Calculated properties

K₂SnF₆ (potassium hexafluorostannate(IV)) (No. 136) | r2SCAN | nearest neighbours (Sn–F) 1.98 Å | nearest neighbours (K–F) 2.58 Å
TaNb2S6 (C2/m) | r2SCAN+rVV10 | permittivity at 633 nm (ε1) -0.63 | permittivity at 633 nm (ε2) 6.8
La₂Rh₂Si (No. 15) | r2SCAN | mean interband ε2 from 800 to 2500 nm 36
MgO₁₂S₃Sn (No. 161) | r2SCAN | electron density of states mass 0.52 m_e | effective density of conduction states at 300 K 9.4e+18 per cm³ | distance to the next conduction band 2.32 eV | hole mass 3.0 m_e | hole density of states mass 3.1 m_e | effective density of valence states at 300 K 1.4e+20 per cm³
AgTe2Se4 (P-1) | r2SCAN+rVV10 | nearest neighbours (Ag–Se) 2.64 Å | nearest neighbours (Te–Se) 2.79 Å
B₂Co₂Er (No. 139) | r2SCAN | bulk modulus 157 GPa
In₂Pd₃SnY₃ (No. 38) | r2SCAN | absorption of a small sphere in water (400 to 700 nm) 15 μm²/μm³ | absorption of a small sphere in water (700 to 1350 nm) 5.1 μm²/μm³
I₆Na₃Pu (No. 5) | r2SCAN+rVV10 shifted to the HSE06 gap | onset of direct absorption at 1 per μm 3.98 eV | computed onset above band gap 1.02 eV | onset of direct absorption at 10 per μm 5.23 eV | direct absorption at 589 nm 0.00 per μm | efficiency of an ideal solar cell 0.5 μm thick by direct absorption 0.5 %
La2PdAg (P21/m) | r2SCAN | bulk modulus 59 GPa
As₃Ba₈I₄P (No. 166) | r2SCAN+rVV10 | mean Bader basin volume (Ba) 30.5 Å³ | mean Bader basin volume (As) 47.8 Å³ | mean Bader basin volume (P) 45.3 Å³ | mean Bader basin volume (I) 55.5 Å³
Y6MgSi2Se14 (P3) | r2SCAN | electron mass (in the ab plane) 0.98 m_e | electron mass (along c) 0.81 m_e
FeGa₂Ir₂NiTi₂ (No. 115) | r2SCAN | electrons per atom (filled shells, Ti 3d) 2.9 | band centre from the Fermi level (filled shells, Ti 3d) -2.73 eV | electrons per atom (filled shells, Fe 3d) 6.9 | band centre from the Fermi level (filled shells, Fe 3d) -1.93 eV | electrons per atom (filled shells, Ni 3d) 8.9 | band centre from the Fermi level (filled shells, Ni 3d) -2.15 eV
Ba₂GaGeN (No. 11) | r2SCAN+rVV10 shifted to the HSE06 gap | refractive index at 589 nm (along c) 2.95 | refractive index at 589 nm (along b) 3.94 | refractive index at 589 nm (perpendicular to the bc plane) 3.32
BiCoPtO6 (P-31c) | r2SCAN+U | plasma frequency 1.42 eV | rms Fermi velocity 1.58 ×10⁵ m/s | resistivity times mean free path 53.3 ×10⁻¹⁶ Ω m² | lowest plasma frequency 1.30 eV | highest plasma frequency 1.63 eV | resistivity times mean free path along best axis 39.9 ×10⁻¹⁶ Ω m²
KCdB3O6 (C2/c) | r2SCAN | field gradient Vzz (K) 2.18 ×10²¹ V/m² | field gradient's asymmetry (K) 0.32 | quadrupole coupling size (K) 3.18 MHz | highest NQR line (K) 1.62 MHz | field gradient Vzz (Cd) 6.07 ×10²¹ V/m² | field gradient's asymmetry (Cd) 0.97
YNi4Ag (F-43m) | r2SCAN | field gradient Vzz (Y) 0.00 ×10²¹ V/m² | field gradient Vzz (Ni) -0.24 ×10²¹ V/m² | field gradient's asymmetry (Ni) 0.00 | quadrupole coupling size (Ni) 0.937 MHz | highest NQR line (Ni) 0.468 MHz | field gradient Vzz (Ag) 0.00 ×10²¹ V/m²
PdSi₃V₁₂ (No. 47) | r2SCAN | volume 13.0 Å³ per atom
Ge₂V₃W₃ (No. 155) | r2SCAN | states at Fermi level with spin-orbit coupling 0.40 per eV per atom
CPtV₃ (No. 221) | r2SCAN | mean spins with what they induce (V) 0.87 μB
Au₂Ca₄Ge (No. 166) | r2SCAN | field gradient Vzz (Ge) 1.83 ×10²¹ V/m² | field gradient's asymmetry (Ge) 0.00 | quadrupole coupling size (Ge) 8.69 MHz | highest NQR line (Ge) 1.45 MHz
B₂Ca₃GaNi₆ (No. 166) | r2SCAN | formation energy -0.39 eV per atom
C₁₂H₂₂N₄O₂ (No. 43) | r2SCAN+rVV10 | energy above hull 184 meV/atom | cohesive energy 4.39 eV/atom | density 1.27 g/cm³
FeRuScZr (No. 216) | r2SCAN | electrons per atom (filled shells, Ru 4d) 7.5 | band centre from the Fermi level (filled shells, Ru 4d) -2.14 eV
V5S6 (P-31c) | r2SCAN | bulk over shear modulus 1.35 | longitudinal sound speed 6.62 km/s | transverse sound speed 4.04 km/s | mean sound speed 4.46 km/s | Debye temperature 524 K | minimum lattice thermal conductivity 1.3 W/(m K)
AgMgSe₄Sn (No. 74) | r2SCAN+rVV10 | field gradient Vzz (Sn) -8.75 ×10²¹ V/m² | field gradient's asymmetry (Sn) 0.49
Au₂Cs₂ORb₄ (No. 139) | r2SCAN | mean Bader basin volume (Cs) 44.3 Å³ | mean Bader basin volume (Rb) 34.8 Å³ | mean Bader basin volume (Au) 62.7 Å³ | mean Bader basin volume (O) 18.1 Å³
B₂O₆PbZr (No. 167) | r2SCAN | field gradient Vzz (B) 2.71 ×10²¹ V/m² | field gradient's asymmetry (B) 0.00 | quadrupole coupling size (B) 2.66 MHz | highest NQR line (B) 1.33 MHz | field gradient Vzz (O) -5.10 ×10²¹ V/m² | field gradient's asymmetry (O) 0.96
C₂H₅N₅ (No. 144) | r2SCAN+rVV10 shifted to the HSE06 gap | onset of direct absorption at 1 per μm 6.76 eV | computed onset above band gap 0.05 eV | onset of direct absorption at 10 per μm 6.78 eV | direct absorption at 589 nm 0.00 per μm | efficiency of an ideal solar cell 0.5 μm thick by direct absorption 0.0 %
Al₄AuGe₂La (No. 166) | r2SCAN | reflectance (450 nm) 48 % | reflectance (550 nm) 51 % | reflectance (633 nm) 48 % | reflectance (650 nm) 47 %
Cl₅InZn (No. 15) | r2SCAN+rVV10 | field gradient Vzz (Zn) -2.60 ×10²¹ V/m² | field gradient's asymmetry (Zn) 0.77 | quadrupole coupling size (Zn) 7.67 MHz | highest NQR line (Zn) 2.11 MHz | field gradient Vzz (In) -4.33 ×10²¹ V/m² | field gradient's asymmetry (In) 0.41
ordered Ni₃In₀.₅Al₀.₅ (No. 123) | r2SCAN | electrons per atom (filled shells, Al 3p) 2.4 | band centre from the Fermi level (filled shells, Al 3p) -4.29 eV
Mg₃PdPt₂ (No. 123) | r2SCAN | unscreened plasma energy of free electrons 7.06 eV | least unscreened plasma energy over polarisations 6.54 eV | lowest plasmon 15.66 eV | plasmonic quality −ε1/ε2 at 633 nm 0.72 | sunlight absorbed by an opaque piece 30 % | daylight through a 10 nm film 31 %